Simulation summary

compound & system & method & remark & result \\
\hline
gaseous SnEt3Cl & name: chlorotriethyltin & ωB97X-D3(BJ) & - & Hirshfeld charge on the Sn atom 0.51 e; Hirshfeld charge on each ethyl ligand -0.08 e; Hirshfeld charge on the Cl atom -0.27 e \\
gaseous SnMe(OMe)3⁺ & doublet, cation of: trimethoxo(methyl)tin & ωB97X-D3(BJ) & - & Hirshfeld charge on the Sn atom 0.82 e; Hirshfeld charge on the methyl ligand 0.09 e; least positive Hirshfeld charge on one methoxo ligand -0.12 e; most positive Hirshfeld charge on one methoxo ligand 0.33 e; Hirshfeld spin population on the Sn atom 0.01; Hirshfeld spin population on the methyl ligand 0.00 \\
gaseous SnH3(NiPr2)⁺ & doublet, cation of: (diisopropylamido)trihydridotin & ωB97X-D3(BJ) & - & Hirshfeld charge on the Sn atom 0.55 e; Hirshfeld charge on each lone H on the central Sn -0.04 e; Hirshfeld charge on the diisopropylamido ligand 0.58 e; Hirshfeld spin population on the Sn atom 0.02; Hirshfeld spin population on each lone H on the central Sn 0; Hirshfeld spin population on the diisopropylamido ligand 0.96 \\
gaseous SnCl4(py) & name: tetrachloro(pyridine)tin & ωB97X-D3(BJ) & - & Hirshfeld charge on the Sn atom 0.52 e; least positive Hirshfeld charge on one Cl atom -0.23 e; most positive Hirshfeld charge on one Cl atom -0.19 e; Hirshfeld charge on the pyridine ligand 0.27 e \\
gaseous SnH3(NiPr2)⁻ & doublet, anion of: (diisopropylamido)trihydridotin & ωB97X-D3(BJ) & the ion is at best metastable & Hirshfeld charge on the Sn atom 0.04 e; least positive Hirshfeld charge on one lone H on the central Sn -0.21 e; most positive Hirshfeld charge on one lone H on the central Sn -0.15 e; Hirshfeld charge on the diisopropylamido ligand -0.53 e; Hirshfeld spin population on the Sn atom 0.48; lowest Hirshfeld spin population on one lone H on the central Sn 0.00 \\
gaseous SnH2Et & name: ethyldihydridotin & ωB97X-D3(BJ) & - & Hirshfeld charge on the Sn atom 0.29 e; Hirshfeld charge on each lone H on the central Sn -0.10 e; Hirshfeld charge on the ethyl ligand -0.09 e; Hirshfeld spin population on the Sn atom 0.78; Hirshfeld spin population on each lone H on the central Sn 0.06; Hirshfeld spin population on the ethyl ligand 0.12 \\
gaseous SnBr & name: tin monobromide & ωB97X-D3(BJ) & - & Hirshfeld charge on the Sn atom 0.23 e; Hirshfeld charge on the Br atom -0.23 e; Hirshfeld spin population on the Sn atom 0.92; Hirshfeld spin population on the Br atom 0.08 \\
gaseous Sn(OH) & name: hydroxotin & ωB97X-D3(BJ) & - & Hirshfeld charge on the Sn atom 0.25 e; Hirshfeld charge on the hydroxo ligand -0.25 e; Hirshfeld spin population on the Sn atom 0.94; Hirshfeld spin population on the hydroxo ligand 0.05 \\
gaseous SnH3(SiH3)⁺ & doublet, cation of: trihydrido(silyl)tin & ωB97X-D3(BJ) & - & Hirshfeld charge on the Sn atom 0.59 e; Hirshfeld charge on each lone H on the central Sn -0.01 e; Hirshfeld charge on the silyl ligand 0.45 e; Hirshfeld spin population on the Sn atom 0.38; Hirshfeld spin population on each lone H on the central Sn 0.03; Hirshfeld spin population on the silyl ligand 0.54 \\
gaseous SnEt2⁺ & doublet, cation of: diethyltin & ωB97X-D3(BJ) & - & Hirshfeld charge on the Sn atom 0.77 e; Hirshfeld charge on each ethyl ligand 0.12 e; Hirshfeld spin population on the Sn atom 0.60; Hirshfeld spin population on each ethyl ligand 0.2 \\
gaseous SnF2(NH2)2⁻ & doublet, anion of: diamidodifluorotin & ωB97X-D3(BJ) & - & Hirshfeld charge on the Sn atom 0.36 e; Hirshfeld charge on each F atom -0.42 e; Hirshfeld charge on each amido ligand -0.25 e; Hirshfeld spin population on the Sn atom 0.62; Hirshfeld spin population on each F atom 0.08; Hirshfeld spin population on each amido ligand 0.11 \\
gaseous SnF3(NH2)⁻ & doublet, anion of: amidotrifluorotin & ωB97X-D3(BJ) & - & Hirshfeld charge on the Sn atom 0.42 e; least positive Hirshfeld charge on one F atom -0.41 e; most positive Hirshfeld charge on one F atom -0.36 e; Hirshfeld charge on the amido ligand -0.24 e; Hirshfeld spin population on the Sn atom 0.62; lowest Hirshfeld spin population on one F atom 0.05 \\
gaseous SnF4(NMe3)⁺ & doublet, in loosely held pieces, cation of: tetrafluoro(trimethylamine)tin & ωB97X-D3(BJ) & - & Hirshfeld charge on the Sn atom 1.00 e; least positive Hirshfeld charge on one F atom -0.25 e; most positive Hirshfeld charge on one F atom -0.22 e; Hirshfeld spin population on the Sn atom 0.00; Hirshfeld spin population on each F atom 0.00 \\
gaseous SnMe3(SiH3)⁺ & doublet, cation of: trimethyl(silyl)tin & ωB97X-D3(BJ) & - & Hirshfeld charge on the Sn atom 0.60 e; Hirshfeld charge on each methyl ligand 0.01 e; Hirshfeld charge on the silyl ligand 0.36 e; Hirshfeld spin population on the Sn atom 0.28; Hirshfeld spin population on each methyl ligand 0.05; Hirshfeld spin population on the silyl ligand 0.58 \\
gaseous Sn(nBu)Cl2 & name: butyldichlorotin & ωB97X-D3(BJ) & - & Hirshfeld charge on the Sn atom 0.44 e; Hirshfeld charge on the butyl ligand 0.00 e; Hirshfeld charge on each Cl atom -0.22 e; Hirshfeld spin population on the Sn atom 0.60; Hirshfeld spin population on the butyl ligand 0.22; Hirshfeld spin population on each Cl atom 0.08 \\
gaseous SnH2I2 & name: dihydridodiiodotin & ωB97X-D3(BJ) & - & Hirshfeld charge on the Sn atom 0.36 e; Hirshfeld charge on each H atom -0.06 e; Hirshfeld charge on each I atom -0.12 e \\
gaseous SnMe(OH)2 & name: dihydroxo(methyl)tin & ωB97X-D3(BJ) & - & Hirshfeld charge on the Sn atom 0.54 e; Hirshfeld charge on the methyl ligand -0.05 e; Hirshfeld charge on each hydroxo ligand -0.24 e; Hirshfeld spin population on the Sn atom 0.61; Hirshfeld spin population on the methyl ligand 0.18; Hirshfeld spin population on each hydroxo ligand 0.10 \\
gaseous SnH2(iPr) & name: dihydrido(isopropyl)tin & ωB97X-D3(BJ) & - & Hirshfeld charge on the Sn atom 0.26 e; Hirshfeld charge on each lone H on the central Sn -0.10 e; Hirshfeld charge on the isopropyl ligand -0.06 e; Hirshfeld spin population on the Sn atom 0.77; Hirshfeld spin population on each lone H on the central Sn 0.05; Hirshfeld spin population on the isopropyl ligand 0.12 \\
gaseous SnMe3(OCH2CF3)⁺ & doublet, cation of: trimethyl(2,2,2-trifluoroethoxo)tin & ωB97X-D3(BJ) & - & Hirshfeld charge on the Sn atom 0.68 e; least positive Hirshfeld charge on one methyl ligand 0.04 e; most positive Hirshfeld charge on one methyl ligand 0.27 e; Hirshfeld charge on the 2,2,2-trifluoroethoxo ligand -0.05 e; Hirshfeld spin population on the Sn atom 0.14; lowest Hirshfeld spin population on one methyl ligand 0.03 \\
gaseous SnBrI3⁻ & doublet, anion of: bromotriiodotin & ωB97X-D3(BJ) & - & Hirshfeld charge on the Sn atom 0.22 e; Hirshfeld charge on the Br atom -0.29 e; least positive Hirshfeld charge on one I atom -0.31 e; most positive Hirshfeld charge on one I atom -0.30 e; Hirshfeld spin population on the Sn atom 0.22; Hirshfeld spin population on the Br atom 0.07 \\
gaseous SnF4(NHMe2)⁻ & doublet, anion of: (dimethylamine)tetrafluorotin & ωB97X-D3(BJ) & - & Hirshfeld charge on the Sn atom 0.41 e; least positive Hirshfeld charge on one F atom -0.39 e; most positive Hirshfeld charge on one F atom -0.38 e; Hirshfeld charge on the dimethylamine ligand 0.11 e; Hirshfeld spin population on the Sn atom 0.65; Hirshfeld spin population on each F atom 0.09 \\
gaseous SnCl4(OH2) & name: aquatetrachlorotin & ωB97X-D3(BJ) & - & Hirshfeld charge on the Sn atom 0.53 e; least positive Hirshfeld charge on one Cl atom -0.19 e; most positive Hirshfeld charge on one Cl atom -0.16 e; Hirshfeld charge on the aqua ligand 0.16 e \\
gaseous SnF3I & name: trifluoroiodotin & ωB97X-D3(BJ) & - & Hirshfeld charge on the Sn atom 0.76 e; Hirshfeld charge on each F atom -0.27 e; Hirshfeld charge on the I atom 0.04 e \\
gaseous SnMe(SiH3)⁻ & doublet, anion of: methyl(silyl)tin & ωB97X-D3(BJ) & - & Hirshfeld charge on the Sn atom -0.32 e; Hirshfeld charge on the methyl ligand -0.30 e; Hirshfeld charge on the silyl ligand -0.38 e; Hirshfeld spin population on the Sn atom 0.82; Hirshfeld spin population on the methyl ligand 0.06; Hirshfeld spin population on the silyl ligand 0.12 \\